Simulation summary

crystal & space group & system & method & remark & result \\
\hline
gallium vacancy near the heterointerface of pseudomorphic Al$_{0.25}$Ga$_{0.75}$N grown on GaN(0001) & - & 6.2 Å deep in GaN from interface 1, the Ga-polar (0001) face of GaN in contact with Al$_{0.25}$Ga$_{0.75}$N, 4-fold N coordinated & DFT-r2SCAN & one site in one model; the same calculation in HSE06 missed its lab check & thermodynamic charge transition level ε(0/-1) referenced to the GaN valence band maximum 0.95 eV; thermodynamic charge transition level ε(-1/-2) referenced to the GaN valence band maximum 1.34 eV; thermodynamic charge transition level ε(-2/-3) referenced to the GaN valence band maximum 1.75 eV \\
AlMo$_{3}$ & No. 223 & freestanding [100]-oriented nanowire, 0.97 nm in diameter,, longitudinal transport at 300 K, one 24-atom Al$_{6}$Mo$_{18}$ unit per period & DFT-r2SCAN & not checked against measurements; magnetic here, unlike the bulk, perhaps spuriously; functionals differ widely on its moments & ballistic conductance G$_{b}$ with E$_{F}$ shifted by -0.2 eV 6.29 G₀; ballistic conductance G$_{b}$ with E$_{F}$ shifted by -0.1 eV 5.91 G₀; ballistic conductance G$_{b}$ with E$_{F}$ shifted by +0.1 eV 4.97 G₀; ballistic conductance G$_{b}$ with E$_{F}$ shifted by +0.2 eV 6.00 G₀ \\
SiH$_{3}$N(CH$_{3}$)$_{2}$* on Co/Si-terminated CoSi(100) bearing 0.6 pre-adsorbed 1,4-diisopropyl-1,4-diazabutadiene (iPr-dad) molecules per nm² & - & 1.56 nm² cell, iPr-dad: 1,4-diisopropyl-1,4-diazabutadiene & rev-vdW-DF2 & this method missed its lab check on clean surfaces; it may split as it lands & chemisorption or physisorption energy (negative if bound) -2.01 eV \\
inward migration of B at the RuAl(100) surface with Al termination & - & 1.4 × 10¹⁴ B atoms/cm², migration from the most favorable site no deeper than 2.15 Å to the most favorable one 2.15–4.3 Å deep & rev-vdW-DF2 & not checked against measurements; metastable, as a structure with a displaced host atom lies lower; a lower minimum on the outer side makes the barrier from there higher; not the effective barrier, as the route passes a lower minimum that would trap the atom & E$_{TS}$ − E$_{IS}$ without zero-point energy 0.62 eV \\
otherwise hydrogen-terminated Si(110) surface & - & reaction GeH4(g) → GeH3* + H* (dissociative adsorption) at two top atoms that face each other across a trough (bare Si and bare Si), slab model with a 1.25 nm² lateral cell & rev-vdW-DF2//r2SCAN+rVV10 & r2SCAN+rVV10 missed its lab check on barriers; a barrierless path may exist; the saddle may be that of another motion & energy barrier measured from the adsorbed state 0.01 eV; transition-state energy relative to the separated reactants -0.27 eV; reverse barrier height E$_{b}$,rev 2.20 eV; maximum uphill energy along the reaction pathway, from any state to any later one 0.01 eV \\
cleavage of AlH$_{3}$I* into AlH$_{2}$I* + H* on a D0₂₃ ZrAl$_{3}$(110) slab terminated by Al & - & - & rev-vdW-DF2 & this method missed its lab check & E$_{TS}$ − E$_{IS}$, with the adsorbed reactant as initial state 0.09 eV \\
clean Si$_{0.5}$Ge$_{0.5}$(100)-p(2×2) with asymmetric dimers after uptake of 6.5 F/nm² & - & removal of one surface atom as SiF4(g), periodic surface cell, 1.23 nm² in area & RPBE//r2SCAN+rVV10 & not checked against measurements; a rebuilt layer, which a real surface needn't reach; an upper bound; one random arrangement of the alloy & lowest removal energy found among the sites, with any ligands supplied by the surface 1.33 eV \\
diffusion of the interstitial B in bulk tetragonal WSi2 & - & - & RPBE & the same calculation in r2SCAN missed its lab check & energy barrier for migration 1.38 eV \\
reaction Rh(acac)(cod)* → Rh(cyclo[CH2CH2CHCHCH2CHCHCH])(acac)* + H* on Rh(111) precovered with 11.4 Al per nm² & - & 1.57 nm² cell, acac: acetylacetonate, cod: 1,5-cyclooctadiene & harmonic transition-state theory on optB88-vdW//rev-vdW-DF2 & the same calculation in rev-vdW-DF2 missed its lab check on clean surfaces' barriers; the layer has a lower arrangement that the search missed; the search may have missed a lower arrangement of the layer; may be too fast, as any rise to the separated fragments isn't counted & reactive sticking coefficient at 300 °C (log10) 0.0 \\
TaN & No. 189 & ε structure, shear loading along [2-1-10] on (01-10), remaining stress components relaxed to zero & RPBE & - & true stress in shear at 1.4% strain 2.17 GPa; true stress in shear at 3.5% strain 5.41 GPa; true stress in shear at 7% strain 10.7 GPa; true stress in shear at 10.5% strain 15.7 GPa; true stress in shear at 14% strain 20.4 GPa; true stress in shear at 17.5% strain 24.8 GPa \\
pristine GaAs(110) & - & surface Ga atom (bonded to 3 As, and to I of the adsorbate; 0.2 Å below the adsorbate-free surface's top heavy atom) beside reacted SiH2I2 (split into H2ISi (on As) and I (on Ga)), coverage = 0.74/nm2 & r2SCAN ΔSCF on r2SCAN+rVV10 geometries & its lab check passed, but had no case like this; other products may be lower & binding energy offset of the gallium 2p3/2 photoemission peak from the substrate's own peak 0.19 eV; initial-state Ga 2p3/2 chemical shift referenced to the substrate signal -0.06 eV; core-hole screening contribution to the Ga 2p3/2 BE shift relative to the substrate signal 0.25 eV \\
Mo$_{2}$C & No. 60 & one S atom captured by the C monovacancy, S coordinated by 6 Mo & PBEsol on rescaled r2SCAN geometries & not checked against measurements; the lowest interstitial has a host atom off its site, which may take a high barrier to reach; in the undisturbed crystal it would dissolve less, bind to vacancies more strongly and perhaps move faster & binding energy of interstitial sulfur to the vacancy excluding ZPE (positive for attraction) 2.04 eV; E$_{b}$(S–vacancy) for interstitial S (positive = bound, incl. r²SCAN ZPE) 2.03 eV \\